DFT results

Q: What does PBEsol ΔSCF on r2SCAN geometries give for a complex of a silicon-on-hafnium substitution and an interstitial hydrogen atom (Si_Hf–H_i) in ordered Hf0.5Zr0.5O2 (Pc) (polar orthorhombic phase, Hf and Zr in alternate (001) planes, charge -1, atom: Si with 1 H at 1.40 Å and 3 O at 1.64 to 1.66 Å, part of the defect) (remark: such values missed their lab check; the frozen core may make Si's shifts 10 to 20% too large)?
A: The Si 2p core-level binding energy shift relative to substitutional Si on the Hf site in charge state 0 is -1.50 eV.

Task: estimate the LDA result for Y–Ce co-doped polar o-phase Hf0.5Zr0.5O2 (Pca2_1) with Y on 6.25% and Ce on 3.12% of cation sites, compensated by vacancies on 1.56% of O sites (zero external stress, single Zr15Hf14Y2CeO63 SQS cell, lowest-lying free (unconstrained) switching path found, 32-f.u. cell) (remark: not checked against measurements).
Answer: energy barrier to polarisation reversal, ΔEb 31.0 meV per formula unit

Task: estimate the PBE0-D3(BJ)/SMD//B3LYP-D4 result for Si(OH)F2–CH3 + F⁻(aq) (Si–C cleavage, low-k OSG cluster model) (associative pathway, 3 additional explicit waters, etchant concentration 1 mol/L) (remark: this method missed its lab check).
Answer: ΔG‡ at 25 °C (maximum rise in G from the reactants or any prior minimum) 153.3 kJ/mol and decadic logarithm of the Eyring–Polanyi rate per bond in s⁻¹ at 25 °C with etchant at 1 mol dm⁻³ -14.1

Task: estimate the PBEsol + Landauer transport result for the asymmetric 43.1° grain boundary (3 -15 5)/(13 -9 3) (Σ37) in L12 Al3Sc (remark: the same calculation in r2SCAN missed its lab check on pure metals' clean boundaries).
Answer: area-normalized resistance 1.90 fΩ m², mean electron reflectivity seen from the (3 -15 5) grain 52.4 %, mean electron reflectivity seen from the (13 -9 3) grain 51.7 % and ballistic Landauer conductance per unit area 0.2746 ×10¹⁵ S/m²

Task: estimate the r2SCAN on r2SCAN+rVV10 geometries result for a C atom (bonded to 3 H and C) of intact adsorbed acetic acid on pristine Ir(111) (areal coverage of 0.98 per square nanometer).
Answer: Bader charge on C in the ground state 0.01 e

Task: estimate the RPBE result for germanium grain boundary diffusion in fcc copper at the Σ9 (221)[1-10] symmetric tilt GB (remark: the same calculation in r2SCAN missed its lab check).
Answer: sum of migration energy along [1-10] and any defect formation energy 0.83 eV, sum of migration energy along [11-4] and any defect formation energy 0.89 eV, activation energy in the easiest direction minus the bulk value -0.68 eV and Ea,gb(min) − Ea,bulk + ΔE_seg -0.87 eV

Q: What does HSE06-D3(BJ)//r2SCAN+rVV10 give for the reaction O-H* + Ru(tmm)(CO)3 → O-Ru(CO)3(tmm·H)* (Ru(tmm)(CO)3 = tricarbonyl(trimethylenemethane)ruthenium) at a full inhibitor layer of 1,3-dimethylimidazol-2-ylidene (bound by IMe + H* → C5H9N2*; 0.7 per nm²) on amorphous SiO2 with 4.1 OH/nm² (1.45 nm² surface unit cell) (remark: not checked against measurements; one patch of a glass that a learned potential made; the slab has a lower form)?
A: The apparent activation energy relative to the separated reactants is 0.62 eV, the reaction barrier from the adsorbed state is 1.35 eV, the increase in TS energy caused by the inhibitor, relative to the uninhibited surface, each at its best site is 0.50 eV and the reaction energy to the adsorbed products, relative to the separated reactants is -0.50 eV.

Q: What does RPBE give for the Σ97 (978)[11-2] symmetric tilt grain boundary in bcc Mo (remark: not checked against measurements)?
A: The work of separation of the interface is 3.78 J/m^2.

Task: estimate the r2SCAN+rVV10 result for the reaction Si-N + HF → Si-F + H-N of one molecule with one Si-N bond in amorphous hydrogenated silicon carbonitride (a-SiCN:H) containing 21 at.% hydrogen (Si46N32C26H28 model) (single representative site, d(Si–N) = 1.79 Å, attacked Si coordination: 3 N + 1 C, leaving N coordination: 3 Si, ∠Si–N–Si = 116° and 120° to the breaking bond) (remark: the glass is a bond-switching model; this glass's gap and easiest reactions may be those of defects; the attacked bond doesn't fully break; a higher saddle may lie on the way).
Answer: ΔE_ZPE at the TS (vs. free gas + empty glass) 0.06 eV

Q: What does r2SCAN on r2SCAN+rVV10 geometries give for a surface N atom (bonded to 2 H and Al, and to Hf of the adsorbate; donating an H bond to N; 0.1 Å above the adsorbate-free surface's top heavy atom) beside the adsorbed product of the step N-H* + Hf(NMe2)4 → N-Hf(NMe2)3* + HNMe2 on (10-10) surface of AlN with one NH2 group bound to each outermost aluminum atom and one hydrogen atom to each outermost nitrogen atom (areal coverage of 1.08 per square nanometer) (remark: the product may have lower forms)?
A: The Bader charge on N in the ground state is -1.60 e and the final-state Bader charge of N, including the core-hole charge is -1.41 e.

Q: What does CCSD(T)//ωB97X-D3(BJ) give for gaseous AlFBr2 (name: dibromofluoroaluminium)?
A: The IE_v is 11.33 eV and the adiabatic ionisation energy is 10.88 eV.

Q: What does r2SCAN+SOC + Boltzmann transport with a constant relaxation time give for Ge4Ir (P3_121) (structure optimized with r2SCAN) (remark: the same calculation in r2SCAN missed its lab check on Hall coefficients for a constant mean free path; so anisotropic that a polycrystal's value can lie far from the mean)?
A: The ordinary RH at 295 K (H ∥ a, low-field limit, negative if electron-like) is 9.81 ×10⁻¹⁰ m³/C, the low-field ordinary Hall coeff. (295 K, B ∥ c, n-type negative) is 43.0 ×10⁻¹⁰ m³/C and the directionally averaged low-field Hall coefficient R0 at T = 295 K is 20.9 ×10⁻¹⁰ m³/C.

Task: estimate the r2SCAN+rVV10 result for the reaction Si-F + NH3 → Si-NH2 + HF of one molecule with one Si-F bond in 7 at.% F-doped silica glass (SiOF) modeled as Si36F8O68 (for a single site chosen for its low-energy product, bond length 1.58 Å, the Si under attack bound to 1 F and 3 O and the departing F to 1 Si) (remark: this method missed its lab check on reaction energies; the glass is a bond-switching model).
Answer: final-state energy relative to the free reactant molecule and pristine glass (by-product in the gas phase, negative if exoergic) 0.70 eV

Q: What does LAK on r2SCAN geometries give for an O atom (bonded to 3 In and 1 Zn; 3.15 Å from the defect) at an O vacancy holding one H (charge +1; as H on metal; the missing O was bonded to 1 In and 3 Zn; nearest metals Zn at 1.8 Å, In at 2.1 Å, Zn at 2.4 Å, Zn at 2.4 Å and In at 3.6 Å) in amorphous In-Ga-Zn-O (In:Ga:Zn = 5:1:6) (remark: such values missed their lab check; a learned potential made the glass)?
A: The ¹⁷O QCC (C_Q) is 2.43 MHz.

Q: What does HSE06 on r2SCAN geometries give for an In atom (bonded to 5 O; to 6 O without the defect; 2.45 Å from the defect) at an O vacancy (charge +2; the missing O was bonded to 3 In and 1 Zn; nearest metals In at 2.5 Å, In at 2.5 Å, In at 2.6 Å, Zn at 2.7 Å and In at 3.3 Å) in amorphous In-Ga-Zn oxide (In:Ga:Zn = 10:1:1) (remark: such values missed their lab check, which had only other elements; a learned potential made the glass)?
A: The ¹¹⁵In quadrupole coupling C_Q (eQV_zz/h) is 294 MHz.

Q: What does r2SCAN ΔSCF give for an O atom (neighbours Ga at 1.84 Å (which has 4 O), Ga at 1.86 Å (5 O), Zn at 1.91 Å (5 O)) in amorphous In-Ga-Zn oxide (In:Ga:Zn = 1:3:2) (defect-free, quenched sample 3) (remark: not checked against measurements; a learned potential made the glass)?
A: The O 1s XPS binding energy shift vs. the mean over O atoms in the defect-free film is 0.07 eV.